{"compound": "C13H21NO2S2", "space_group": "P2_1, #4", "method": "r2SCAN+rVV10", "CBM effective mass [m₀]": 8.30}
{"compound": "Rh5Fe4Mg", "space_group": "P4/mmm, #123", "method": "r²SCAN", "modulus of rigidity [GPa]": 96.5, "Young's modulus (Y) [GPa]": 247, "Poisson's ratio": 0.28, "calculated density [g/cm³]": 9.24, "modulus of hydrostatic compression [GPa]": 187, "universal elastic anisotropy (AU)": 0.21}
{"compound": "Ru2SiB2", "space_group": "I4/mmm, #139", "method": "r²SCAN", "avg. Bader vol. (Ru) [Å^3]": 14.1, "avg. Bader vol. (Si) [Å^3]": 9.9, "avg. Bader vol. (B) [Å^3]": 6.8}
{"compound": "Ni2Ba2Sb2N", "space_group": "C2/m, #12", "method": "r²SCAN", "avg. Bader charge (Ba) [e]": 1.30, "avg. Bader charge (Ni) [e]": -0.04, "avg. Bader charge (Sb) [e]": -0.60, "avg. Bader charge (N) [e]": -1.33}
{"compound": "Ac3CmZr4O14", "space_group": "R-3m", "method": "r²SCAN", "electron DOS effective mass [m₀]": 0.52, "conduction band effective density of states Nc at 300 K [cm⁻³]": 9.3e+18, "energy separation to the next conduction band of the same spin [eV]": 0.20, "spin splitting between the conduction band edges [eV]": 0.10, "effective mass of holes [m₀]": 9.6, "mdh* [m₀]": 9.9}
{"compound": "ZrHf6Sc2", "space_group": "C2/m, #12", "method": "r²SCAN", "Im ε_inter at ħω = 0.5 eV": 74, "Im ε_inter at ħω = 0.75 eV": 48, "Im ε_inter at ħω = 1 eV": 40, "Im ε_inter at ħω = 1.25 eV": 31, "Im ε_inter at ħω = 1.5 eV": 26, "Im ε_inter at ħω = 2 eV": 19}
{"compound": "Ca2Mn(BO3)2", "space_group": "P-1", "method": "r2SCAN+U", "avg. Bader charge (Ca) [e]": 1.63, "avg. Bader charge (Mn) [e]": 1.56, "avg. Bader charge (B) [e]": 2.39, "avg. Bader charge (O) [e]": -1.60}
{"compound": "NbMg2N3", "space_group": "C2/c, #15", "method": "r2SCAN + SOC", "hole-band spin splitting [meV]": 0.00, "linear-in-k valence-band spin-splitting parameter [eV Å]": 0.00, "spin splitting of the conduction band [meV]": 0.00, "conduction-band spin-splitting coefficient α [eV Å]": 0.00}
{"compound": "Co2Zr2Y", "space_group": "I4/mmm, #139", "method": "r²SCAN", "per-atom electron population of the occupied Y(4d) states": 2.0, "centroid of the occupied Y 4d PDOS (EF = 0) [eV]": -1.78, "per-atom electron population of the occupied Zr(4d) states": 3.2, "centroid of the occupied Zr 4d PDOS (EF = 0) [eV]": -1.77, "per-atom electron population of the occupied Co(3d) states": 7.9, "centroid of the occupied Co 3d PDOS (EF = 0) [eV]": -1.80}
{"compound": "OsGdEu2O6", "space_group": "R-3, #148", "method": "r²SCAN", "atomic volume [Å^3/atom]": 13.8}
{"compound": "platinum monoboride", "space_group": "P-1, #2", "method": "r²SCAN", "spectral width of the hyperbolic regime [eV]": 0.21, "average interband ε₂ between 800 and 2500 nm": 3.6}
{"compound": "YbCoGeH", "space_group": "P4/nmm", "method": "r²SCAN", "Yb-projected spin moment magnitude from a calculation with spin-orbit coupling [μB]": 0.18, "net spin magnetic moment including spin–orbit interaction [μB per formula unit]": 0.17}
{"compound": "Sn2AuAgPd", "space_group": "P4/nmm, #129", "method": "r²SCAN", "maximum ρλ over the transport axes [×10⁻¹⁶ Ω m²]": 15.1}
{"compound": "ordered SrAg2In0.5Ga1.5", "space_group": "P-4m2, #115", "method": "r²SCAN", "per-atom electron population of the occupied Ag(4d) states": 9.8, "centroid of the occupied Ag 4d PDOS (EF = 0) [eV]": -5.21, "per-atom electron population of the occupied In(5s) states": 1.3, "centroid of the occupied In 5s PDOS (EF = 0) [eV]": -5.47, "per-atom electron population of the occupied In(5p) states": 2.4, "centroid of the occupied In 5p PDOS (EF = 0) [eV]": -2.58}
{"compound": "Pb2KCs2Cl7", "space_group": "I4/mmm, #139", "method": "r2SCAN+rVV10", "magnitude of the K quadrupole coupling constant [MHz]": 0.377, "highest pure quadrupole resonance frequency of potassium [MHz]": 0.188, "Vzz at the Pb nucleus [×10²¹ V/m²]": -4.53, "lead electric field gradient (EFG) asymmetry parameter": 0.00}
{"compound": "Ni6AlSi", "space_group": "P4/mmm", "method": "r²SCAN", "maximum ρλ over the transport axes [×10⁻¹⁶ Ω m²]": 13.9}